Computed values

Calculations on Ce-alloyed polar Pca2₁ HfO2 with Ce on 6.25% of cation sites (film orientation (001), biaxial strain -3%, one Hf30Ce2O64 SQS, switching path: uniform, via Pbcm, oxygen through the cation planes) with HSE06 on r²SCAN+rVV10 geometries yield a computed band gap (at the transition state) of 3.96 eV.

With GGA-PBEsol, we obtain for tetragonal (P42/nmc) HfO2 with Er on 18.8% of the cation sites and compensating vacancies on 4.69% of the O sites (stress-free, one quasi-random Hf26Er6O61 cell) (remark: not checked against measurements; the tetragonal cell is distorted, and is tetragonal only on average; nearer to cubic than to tetragonal; 4f levels left out) a computed band gap (counting any defect levels) of 4.15 eV.

Calculations on vacancy-compensated La-doped Pca2₁ Hf0.5Zr0.5O2, La on 6.25% of cation sites and vacancies on 1.56% of O sites (coherent with the (001) plane of the polar phase at -3% biaxial strain, in its own most stable orientation, one SQS supercell (Hf15Zr15La2O63)) with LDA (remark: not checked against measurements) yield a computed band gap (counting any defect levels) of 3.54 eV.

With DD-PBE0 on r²SCAN+rVV10 geometries, we obtain for rock-salt MgO with 1 Be for Mg in 16 formula units (stress-free, space group R3m) (remark: not checked against measurements) a computed band gap of 7.93 eV.

Calculations on vacancy-compensated Ca-doped Pca2₁ HfO2, Ca on 6.25% of cation sites and vacancies on 3.12% of O sites (stress-free, Hf30Ca2O62 SQS supercell, one configuration) with HSE06 on r²SCAN+rVV10 geometries (remark: not checked against measurements) yield a computed band gap (counting any defect levels) of 5.15 eV.

Calculations on Al0.67Sc0.33N in the zinc blende structure with beryllium occupying 4.17% of the cation sites and oxygen 4.17% of the anion sites (stress-free, Al30Sc16Be2N46O2 SQS supercell, one configuration) with r²SCAN (remark: the same calculation in HSE06 missed its lab check) yield a computed band gap (counting any defect levels) of 3.25 eV.

Calculations on vacancy-compensated La-doped Pca2₁ ZrO2, La on 12.5% of cation sites and vacancies on 3.12% of O sites (stress-free, Zr28La4O62 SQS supercell, one configuration) with HSE06 on r²SCAN+rVV10 geometries (remark: not checked against measurements; the polar phase is strongly distorted) yield a computed band gap (counting any defect levels) of 5.16 eV.

With GGA-PBEsol, we obtain for the nonpolar orthorhombic Pbcn polymorph of Hf0.5Zr0.5O2 at an Ce cation fraction of 3.12% (stress-free, Zr16Hf15CeO64 SQS supercell, one configuration) (remark: not checked against measurements) a computed band gap (counting any defect levels) of 2.31 eV.

Calculations on anatase TiO2:Ga,Li (1 Ga replacing Ti, 1 interstitial Li, 16-formula-unit cell) (most stable arrangement identified, C2 cell fully relaxed at 0 GPa) with HSE06 on r²SCAN+rVV10 geometries (remark: not checked against measurements) yield a computed band gap of 3.67 eV.

With GGA-PBEsol, we obtain for monoclinic ZrO2, space group P21/c, doped with gallium (6.25% of cation sites) and containing 1.56% compensating oxygen vacancies (coherent with the (111) plane of the polar phase at +1% biaxial strain, in its own most stable orientation, one SQS supercell (Zr30Ga2O63)) (remark: not checked against measurements) a computed band gap (counting any defect levels) of 3.56 eV.

Calculations on wurtzite AlN co-doped with Mg (25% of cation sites) and Ta (12.5% of cation sites) ((0001)-oriented film at -1% biaxial strain, single Al30Mg12Ta6N48 special quasirandom structure) with HSE06 on r²SCAN+rVV10 geometries (remark: this method missed its lab check) yield a computed band gap (counting any defect levels) of 2.70 eV.

With HSE06 on r²SCAN+rVV10 geometries, we obtain for orthorhombic HfO2 (Pbcn, nonpolar) with cation substitution levels of 3.12% Al and 3.12% Sc and a compensating O-site vacancy fraction of 1.56% (stress-free, Hf30AlScO63 SQS supercell, one configuration) (remark: not checked against measurements) a computed band gap (counting any defect levels) of 5.54 eV.

Calculations on monolayer HfSe2 on a polar monolayer of α-In2Se3-type In2S3 (1×1 on 1×1 cells, the polar layer strained to fit, the polar layer's dipole away from HfSe2, which lies on its sixfold side) with HSE06 on r²SCAN+rVV10 geometries (remark: not checked against measurements) yield a computed band gap of 0.75 eV.

With GGA-PBEsol, we obtain for the perovskite modification of CaTiO3 (epitaxial (001) film, misfit strain -1%, Pm symmetry) (remark: not checked against measurements) a computed band gap of 2.53 eV.

With GGA-PBEsol, we obtain for polar orthorhombic (Pca21) ZrO2 with Ba on 6.25% of the cation sites and compensating vacancies on 3.12% of the O sites ((111) film at 0% biaxial strain, one quasi-random Zr30Ba2O62 cell) (remark: not checked against measurements) a computed band gap (counting any defect levels) of 3.64 eV.

Calculations on vacancy-compensated Ba-doped Pca2₁ Hf0.5Zr0.5O2, Ba on 3.12% of cation sites and vacancies on 1.56% of O sites ((001)-oriented film at -1% biaxial strain, single Zr16Hf15BaO63 special quasirandom structure) with HSE06 on r²SCAN+rVV10 geometries (remark: not checked against measurements) yield a computed band gap (counting any defect levels) of 5.46 eV.